| Compound | Space group | Case | Functional | Remark | Result |
|---|---|---|---|---|---|
| gaseous InCl3(py)⁻ | - | doublet, anion of: trichloro(pyridine)indium | ωB97X-D3(BJ) | - | center–ligand internuclear distance R(In–Cl) 2.365 Å; distance between the indium and nitrogen atoms 2.087 Å; smallest Cl–In–Cl valence angle 109 °; maximum bond angle θ(Cl-In-Cl) 113 °; smallest ∠(Cl–In–N) 107 °; max. bond angle Cl-In-N 112 ° |
| amorphous Ga2O3 | - | Ga atom (bonded to 4 O at 1.82 to 1.90 Å), defect-free, quenched sample 3 | LAK on r²SCAN geometries | such values missed their lab check; a learned potential made the glass | C_Q(⁷¹Ga) -16.2 MHz |
| the gas-phase reaction HN(CH3)2 → CH3NCH2 + H2 | - | - | r²SCAN+rVV10//PBE0-D3(BJ) | the same calculation in ωB97M-V missed its lab check on main-group barriers | activation enthalpy at 298 K (one step) 399.2 kJ/mol |
| N on O's site in a stack of orthorhombic Hf0.5Zr0.5O2 between TiN(111) electrodes | - | 1.4 Å from the electrode's outer plane at interface 2, at a site bonded to 2 Hf + 3 Ti, 6.3×10¹³ per cm² | DFT (r2SCAN) | one site in one model | Bader electrons gained by the electrode from the defect -0.20; minimum bond length at the N atom (N–Ti bond) 2.08 Å; net Bader charge of the N atom -1.84 e |
| gaseous CH2(SiCl3)2 | - | name: bis(trichlorosilyl)methane | ωB97M-V without VV10//ωB97X-D3(BJ) | - | μ_tot 1.28 D; rotationally averaged electronic polarisability in the static limit 20.3 Å^3 |
| W | Im-3m | Li on W's site | RPBE + defect scattering theory | spin-orbit coupling would change it | residual resistivity increase per at.% of defects, dilute limit 7.21 μΩ cm per at.% |
| hydrogen-passivated Si(100)-2×1 surface with a single H on every dimer atom | - | N atom (in C6H19AlN3; bonded to 2 C and Al; one of 2 alike) of reacted Al(NMe2)3 (turned into C6H19AlN3 (with H from the slab, on Si)), adsorbate coverage of 0.85 per nm² | r²SCAN+rVV10 | other products may be lower | minimum bond distance r_min(N–C) 1.44 Å; largest bonded N–C distance 1.45 Å; N–Al bond length 1.81 Å; height above the topmost non-hydrogen atom of the adsorbate-free surface 3.6 Å |
| surface reaction Nb(CH3O)5_ads + H_ads → Nb(CH3O)4_ads + CH3OH_ads on Si-terminated NbSi2(10-12) | - | - | optB88-vdW//rev-vdW-DF2 | this method puts whole depositions too far uphill | reaction energy for separately adsorbed reactants and products 0.82 eV |
| monoclinic zirconium dioxide | P21/c | Ag(Zr) center, lowest-energy configuration for each charge state | DD-r²SCAN | the supercell may bias an open shell's anisotropy; not checked against measurements | lowest of the three principal elastic dipole components, charge -2, Fermi level pinned to the VBM (positive = lattice dilation) 2.5 eV; middle principal elastic dipole moment at charge -2, Fermi level at VBM (sign convention: positive expands the crystal) 9.7 eV; P_1 in the -2 charge state for E_F = E_v (elastic dipole principal values ordered P_1 ≥ P_2 ≥ P_3, positive for dilatation of the crystal) 15.2 eV |
| amorphous indium gallium zinc oxide with an atomic ratio of In:Ga:Zn = 2:3:1 | - | O atom (bonded to 2 In, 1 Ga and 1 Zn; 2.69 Å from the defect) at interstitial H (charge -1; as H on metal; nearest metals Zn at 1.6 Å, Ga at 1.9 Å, Zn at 2.3 Å, Ga at 2.8 Å and Ga at 3.0 Å) | DFT (r2SCAN) | not checked against measurements; a learned potential made the glass; usually not the lowest form at this charge; without the cell's charged background, about 0.2 eV higher per unit of positive charge; with the core hole its sign may differ | O 1s binding energy shift without final-state effects, relative to the O average in the defect-free film -0.19 eV; change in the atom's initial-state O 1s binding energy on introducing the defect -0.14 eV |
| bare Si(001)-2×1 surface with one As atom occupying the closest equivalent top-layer position that has no bond to the site | - | reaction AsH3(g) → AsH2* + H* (dissociative adsorption) at the two atoms of one dimer (bare Si and bare Si), cell cross-section 2.36 nm² parallel to the surface | transition-state theory on RPBE//r²SCAN+rVV10 | r2SCAN+rVV10 missed its lab check on barriers; a lower path may exist | log10 of the reaction rate per free site in s⁻¹ from the gas at 1 Torr and 400 °C 1.0; log10 of the reaction rate per free site in s⁻¹ from the gas at 1 Torr and 600 °C 1.4; log10 of the reaction rate per free site in s⁻¹ from the gas at 1 Torr and 800 °C 1.6; log10 of the reaction rate per free site in s⁻¹ from the gas at 1 Torr and 1000 °C 1.9 |
| silicon (space group Fd-3m) with a substitutional antimony concentration of 1.5×10²¹ atoms/cm³ (3.12 at.%) | - | periodic charge-neutral doping, pristine r2SCAN lattice constants, SOC not included | HSE06 on r²SCAN geometries | not checked against measurements | ratio of doped to pristine band group velocity at the Fermi level, with supercell folding corrected for 1.02; unfolded spectral weight at the Fermi level 98 %; Sb character of the band at the Fermi surface 8.4 %; percentage contribution of the replaced atom to the undoped band at the Fermi level 3.1 % |